Calculated properties

| Compound | Space group | Method | Remark | Alloy formation enthalpy from the Cmcm parent compounds CuBiSF2 and CuSbSF2 [meV/atom] |
|---|---|---|---|---|
| BiCu2SbS2F4 | Amm2, no. 38 | WC | doubtful: it includes the strain energy of another functional's geometry | 0.436 |